DFT results

| compound | symmetry | system | theory | remark | valence band maximum below the vacuum level [eV] |
|---|---|---|---|---|---|
| Hg3ZnTe4 | I-42m | (100) surface, 12.8 Å film | hybrid DFT (HSE06) | - | 5.58 |
| LuNbO4 | C2/m | (110) surface, 11.3 Å film | hybrid DFT (HSE06) | - | 7.60 |
| WO2F2 | - | Nb substituting for W in a sheet, 25% Nb | HISS | - | 10.91 |
| Ti2TaO6 | P-31m | (11-20) surface, 9.9 Å thick layer | HSE12s | doubtful: this k-mesh is coarse for a metal | 5.54 |
| CdBeSe2 | Pmc2_1 | (010) surface, 13.9 Å thick layer | DFT (r2SCAN) | - | 5.70 |
| Bi2KRbO4 | C2 | (100) surface, 13.1 Å thick layer | DFT-PBEsol | - | 5.04 |
| In2TeSe | P-3m1 | free-standing 2D crystal, layer number N = 1 | rev-vdW-DF2 | doubtful | 5.50 |
| zircon-type scandium vanadate | - | (110) surface, 9.6 Å thick layer | HISS | - | 9.49 |
| Ba2HgSbBi | Cmc21 | (100) surface, 7.4 Å film | WC | - | 3.60 |
| RuCoSrGe2 | I-4m2 | (100) surface, 8.2 Å thick layer | hybrid DFT (HSE06) | - | 4.19 |
| TaSe2H | R3m | free-standing 2D crystal, 3-layer-thick film | r2SCAN+D3(BJ) | doubtful | 5.81 |
| CaO2 (calcium peroxide) | Immm | (001) surface, 9.1 Å thick layer | SCAN+rVV10 | - | 4.09 |
| Al2Mg2Se3Te2 | P-3m1 | free-standing 2D crystal, layer number N = 1 | r2SCAN+D3(BJ) | - | 5.35 |
| W3Ta2S8Se2 | Cm | free-standing 2D crystal, layer number N = 1 | r2SCAN+D3(BJ) | - | 5.84 |
| AuRb2Cl | R-3m | (10-10) surface, 8.1 Å thick layer | r2SCAN+D3(BJ) | - | 3.14 |
| half-Heusler ZrPdGe | F-43m | (110) surface, 4.3 Å film | DFT (LDA) | - | 4.27 |